DFT results

rhombohedral Sn3Si5 (R3m), at 4 GPa; HSE06; theoretical minimum direct band gap: 0.691 eV
rhombohedral ZnIn2SiO6 (R3); rMS-RPBEl; theoretical minimum direct band gap: 2.105 eV
tetragonal Co3Al (I4/mmm); SOGGA; density of states within about 0.4 eV of the Fermi energy: 1.181 states/eV per atom; spin polarization near the Fermi level: -63.83 %; largest local magnetic moment (spin contribution): 1.664 μ_B
tetragonal Ti2TaZn (P4/mmm); r²SCAN; average volume per atom: 17 Å3/atom